| formula | symmetry | method | result |
|---|---|---|---|
| Ag3MnBr6Cl2 | C2/m | r2SCAN+U+rVV10 | Ag 4d projected DOS at the Fermi level (states/eV per Ag atom) 0.60; Mn 3d projected DOS at the Fermi level (states/eV per Mn atom) 0.20; Br 4p projected DOS at the Fermi level (states/eV per Br atom) 0.68; Cl 3p projected DOS at the Fermi level (states/eV per Cl atom) 0.44 |
| Pd$_{2}$Ca$_{3}$P$_{4}$ | No. 12 | r2SCAN meta-GGA | Ca 3d projected DOS at the Fermi level (states/eV per Ca atom) 0.22; Pd 4d projected DOS at the Fermi level (states/eV per Pd atom) 0.29; P 3p projected DOS at the Fermi level (states/eV per P atom) 0.40 |